TiV3O8 [Cc]
functional: r²SCAN+U
enthalpy of formation: -2.65 eV atom⁻¹

YRh4Ge6 [I-42m]
functional: r²SCAN
superconducting critical temperature Tc at μ* = 0.10: 2.0 K
superconducting critical temperature Tc at μ* = 0.16: 0.71 K

Ca5GeSe6 [C2/m], holes
functional: r²SCAN + spin-orbit coupling
absolute Seebeck coefficient S(T = 900 K) at doping level N = 1e+18 cm⁻³: 771 uV/K
absolute Seebeck coefficient S(T = 900 K) at doping level N = 1e+19 cm⁻³: 573 uV/K
absolute Seebeck coefficient S(T = 900 K) at doping level N = 1e+20 cm⁻³: 375 uV/K
absolute Seebeck coefficient S(T = 900 K) at doping level N = 1e+21 cm⁻³: 176 uV/K

CaSi2B2O8 [P-1], electrons
functional: r²SCAN + spin-orbit coupling
maximum power factor divided by relaxation time at 300 K with a Seebeck coefficient magnitude of at least 100 μV/K: 5.2 ×10¹⁰ W/(m K² s)

CaBe2As2 [P-3m1], holes
functional: HSE06 + spin-orbit coupling
maximum power factor divided by relaxation time at 300 K with a Seebeck coefficient magnitude of at least 100 μV/K: 2.5 ×10¹⁰ W/(m K² s)
maximum power factor divided by relaxation time at 600 K with a Seebeck coefficient magnitude of at least 100 μV/K: 12 ×10¹⁰ W/(m K² s)

ZnVSiO5 [P-1], temp. 300 K
functional: r²SCAN+U
median free path of the heat carriers: 15 nm
median vg of heat-carrying phonons: 3.3 km/s
median τph (heat carriers): 5.0 ps

AgMnPdO4 [Imma]
functional: r²SCAN+U
one-dimensional rms displacement of Ag atoms at 298 K: 0.107 Å
one-dimensional rms displacement of Mn atoms at 298 K: 0.079 Å
one-dimensional rms displacement of Pd atoms at 298 K: 0.069 Å
one-dimensional rms displacement of O atoms at 298 K: 0.086 Å

Er2Si2O7 [C2/m]
functional: r²SCAN
ε∞: 3.05
ionic dielectric constant ε_ion: 5.40
index of refraction: 1.75
double refraction: 0.060
reflectivity below the band gap: 0.074
electronic contribution to the polarizability: 13.6 Å³ per formula unit

Ti2InC MAX phase
functional: r²SCAN
plasma energy ħω_p along a: 4.2 eV
Drude plasma energy ħω_p in the c direction: 1.8 eV

Mo2Se3S [P3m1]
functional: r²SCAN and r²SCAN+rVV10
highest infrared-active longitudinal optical mode frequency: 438 1/cm

SrPd2P2 [I4/mmm]
functional: r²SCAN
phonon energy at which the cumulative resistivity at 77 K reaches 50% of its total: 9.1 meV

ordered InSe0.25S0.75 [Pmn21]
functional: r²SCAN + spin-orbit coupling
remark: The undoped crystal's own electrons and holes change the coefficient by 10 μV/K or more up to 10¹⁸ per cm³ at 900 K, and the second set's often at heavier doping and lower temperature too. Those values hang on the gap, and on giving electrons and holes the same relaxation time. r2SCAN usually makes a gap too narrow. HSE06 gives these bands a gap of 1.48 eV
electrical conductivity per relaxation time σ/τ of the undoped material at 600 K: 0.00016 ×10¹⁸ per Ω m s
electrical conductivity per relaxation time σ/τ of the undoped material at 900 K: 0.011 ×10¹⁸ per Ω m s

PrBi2O4Br [P4/mmm], temp. 600 K
functional: r²SCAN
single-grain lattice thermal conductivity κl (a axis, 100 nm grain): 3.2 W/(m K)
lattice thermal conductivity κL of an individual 100 nm crystallite along the b axis: 3.2 W/(m K)
κL along c in a single 100 nm grain: 0.52 W/(m K)

NaNiIO6 [P312], temp. 300 K
functional: r²SCAN
ω at 50% κph accumulation (100 nm grains): 97 1/cm
ω at 90% κph accumulation (100 nm grains): 248 1/cm

BaB4S7 [Pmn21]
functional: r²SCAN
average on-site force constant of Ba: 65 N/m
average on-site force constant of B: 233 N/m
average on-site force constant of S: 215 N/m

YbClF [P4/nmm]
functional: r²SCAN
% change in a per 1% change in cell volume: 0.29
Δc/c (%) per 1% ΔV/V: 0.43